DFT results

[GFN1-xTB (tight binding)] gallium aluminum arsenide (Ga4Al3As7) in C2, C2 order with 48% unlike pairs: energy relative to the C2 order with 62% unlike pairs = 5.622 meV/atom